Calculated properties

Al8Ru3FeTi4 in P-43m by DFT-HSE06 -> energy of mixing from TiRuAl2 and TiFeAl2 in the F-43m structure 0.846 meV/atom
Al4RuFeTi2 in P-4m2 by WC (remark: doubtful: it includes the strain energy of another functional's geometry) -> energy of mixing from TiRuAl2 and TiFeAl2 in the F-43m structure 3.520 meV/atom